Q: What does DD-PBE0 on HSE06 geometries give for the Mo_Al defect in alpha-aluminum oxide in #167 (charge +1, spin 1, about C1 symmetry, nucleus: Al with 6 O at 1.85 to 1.97 Å, 3.29 Å from the atom with the most spin) (remark: the isotropic part lacks core polarization)?
A: The ²⁷Al isotropic hyperfine coupling constant is 7.18 MHz and the ²⁷Al anisotropic hyperfine constant b (A∥ = a + 2b) is 0.86 MHz.

Q: What does r²SCAN on HSE06 geometries give for the Ca_Al-Ti_Al complex in aluminum nitride (AlN) (charge -1, spin 1/2, about Cs symmetry, nucleus: Al with 4 N at 1.84 to 1.90 Å, 3.16 Å from the atom with the most spin, mean of 2 alike) (remark: the isotropic part lacks core polarization)?
A: The ²⁷Al isotropic hyperfine coupling constant is 10.5 MHz and the ²⁷Al anisotropic hyperfine constant b (A∥ = a + 2b) is 0.99 MHz.